Simulation summary

r2SCAN with half a core hole run on underdense amorphous InGaZnO4 of density 5.24 g/cm³, O atom (neighbours Zn at 1.92 Å (which has 4 O), Zn at 2.01 Å (3 O), In at 2.07 Å (5 O), In at 2.42 Å (5 O)), defect-free, quenched sample 1, 1 eV broadening, energy scale calibrated to ZnO's measured peak (remark: not checked against measurements; a learned potential made the glass) finished: peak cross-section of the O K-edge absorption (1st of 3 peaks) = 0.79 Mb, peak cross-section of the O K-edge absorption (2nd of 3 peaks) = 0.94 Mb, peak cross-section of the O K-edge absorption (3rd of 3 peaks) = 0.89 Mb